{"formula": "gaseous InMe2Ph", "case": "name: dimethyl(phenyl)indium", "xc": "G0W0@ωB97X-D3(BJ)//ωB97X-D3(BJ)", "remark": "not checked against measurements", "binding energy of the occupied level numbered 14 from the HOMO, degenerate sets counted once [eV]": 21.4, "binding energy of the occupied level numbered 15 from the HOMO, degenerate sets counted once [eV]": 23.0, "binding energy of the occupied level numbered 16 from the HOMO, degenerate sets counted once [eV]": 23.4, "binding energy of the occupied level numbered 17 from the HOMO, degenerate sets counted once [eV]": 23.7, "binding energy of the occupied level numbered 18 from the HOMO, degenerate sets counted once [eV]": 23.8, "binding energy of the occupied level numbered 19 from the HOMO, degenerate sets counted once [eV]": 23.8}
{"formula": "gaseous MgCp(NCO)", "case": "name: (cyclopentadienyl)(isocyanato)magnesium", "xc": "G0W0@ωB97X-D3(BJ)//ωB97X-D3(BJ)", "remark": "not checked against measurements", "binding energy of the occupied level numbered 14 from the HOMO, degenerate sets counted once [eV]": 32.5}